Simulation summary

Co(CO)2 adsorbed on Si-terminated CoSi2(111) precovered with 2.7 Co per nm², 1.12 nm² cell by rev-vdW-DF2 (remark: the program warned about an electronic state) → d_min(Co_ads-Co_surf) 2.40 Å, d(Co_ads–Si_surf), shortest 2.51 Å, d(C_ads–Co_surf), shortest 1.95 Å, r_max(Co–C), adsorbate-internal bonds 1.86 Å, r_max(C–O), adsorbate-internal bonds 1.17 Å